gaseous Ga(allyl)Me2, name: (allyl)dimethylgallium by G0W0@ωB97X-D3(BJ)//ωB97X-D3(BJ) (remark: not checked against measurements) -> ionization energy of occupied level 8, counted from the highest, degenerate levels grouped 14.6 eV, ionization energy of occupied level 9, counted from the highest, degenerate levels grouped 16.0 eV, ionization energy of occupied level 10, counted from the highest, degenerate levels grouped 18.4 eV, ionization energy of occupied level 11, counted from the highest, degenerate levels grouped 21.7 eV, ionization energy of occupied level 12, counted from the highest, degenerate levels grouped 24.9 eV, ionization energy of occupied level 13, counted from the highest, degenerate levels grouped 25.2 eV